| Crystal | Symmetry | Case | Functional | Remark | Result |
|---|---|---|---|---|---|
| HfO2 | #29 | Hf-site Ti adjacent to Hf-site Zr (Ti_Hf–Zr_Hf), charge +1, spin 1/2, about C1 symmetry, nucleus: O with 2 Hf at 2.14 to 2.26 Å, 1 Ti at 2.15 Å and 1 O at 2.30 Å, with the most spin | HSE | a lower, rearranged state exists; the electron may be partly the host's own | ¹⁷O isotropic hyperfine coupling constant -57.8 MHz; ¹⁷O dipolar hyperfine coupling T (A∥ = a_iso + 2T) -98.3 MHz; quadrupolar coupling constant χ of oxygen-17 -9.84 MHz; asymmetry parameter of the electric-field-gradient (EFG) tensor 0.05; Voronoi atomic spin population ρ 0.631 electrons; s-orbital spin population in the atom's PAW sphere 0.012 electrons |
| monoclinic ZrO2 | #14 | O-site Cl adjacent to Zr-site Sc (Cl_O–Sc_Zr), charge -1, spin 1/2, on the O site with 3 Zr at a mean 2.09 Å, about C1 symmetry, nucleus: O with 4 Zr at 2.11 to 2.30 Å, 2.11 Å from the atom with the most spin | r²SCAN on HSE06 geometries | in a test radical the isotropic part was over 25% off the all-electron value | ¹⁷O isotropic hyperfine coupling constant -2.96 MHz; ¹⁷O dipolar hyperfine coupling T (A∥ = a_iso + 2T) -6.19 MHz |
| alpha-Al2O3 | R-3c | C on Al's site next to Zr on Al's site, charge +1, spin 1/2, about C3 symmetry, nucleus: O with 1 C at 1.39 Å and 3 Al at 1.96 to 2.21 Å, 1.39 Å from the atom with the most spin, mean of 3 alike | HSE | this charge is never the stable one | ¹⁷O isotropic hyperfine coupling constant -36.0 MHz; ¹⁷O dipolar hyperfine coupling T (A∥ = a_iso + 2T) -12.7 MHz; quadrupolar coupling constant χ of oxygen-17 -9.25 MHz; asymmetry parameter of the electric-field-gradient (EFG) tensor 0.23; Voronoi atomic spin population ρ 0.065 electrons; s-orbital spin population in the atom's PAW sphere 0.004 electrons |
| ZrHfO4 | #7 | Hf-site Ti adjacent to a H interstitial defect (Ti_Hf–H_i), polar orthorhombic phase, Hf and Zr in alternate (001) planes, charge 0, spin 1/2, about C1 symmetry, nucleus: O with 1 Hf at 2.03 Å, 1 Zr at 2.12 Å, 1 H at 2.14 Å and 1 Ti at 2.15 Å, 2.15 Å from the atom with the most spin | DD-PBE0 on HSE06 geometries | - | ¹⁷O isotropic hyperfine coupling constant 2.39 MHz; ¹⁷O dipolar hyperfine coupling T (A∥ = a_iso + 2T) -1.38 MHz; quadrupolar coupling constant χ of oxygen-17 1.64 MHz; Voronoi atomic spin population ρ 0.009 electrons |
| α-quartz SiO2 | #154 | O-site C adjacent to Si-site Zr (C_O–Zr_Si), charge +1, spin 1/2, about C1 symmetry, nucleus: O with 2 Si at 1.60 to 1.62 Å, 2.88 Å from the atom with the most spin | PBEsol on HSE06 geometries | a lower, rearranged state exists | ¹⁷O isotropic hyperfine coupling constant -5.01 MHz; ¹⁷O dipolar hyperfine coupling T (A∥ = a_iso + 2T) -3.93 MHz; quadrupolar coupling constant χ of oxygen-17 -4.83 MHz; Voronoi atomic spin population ρ 0.023 electrons |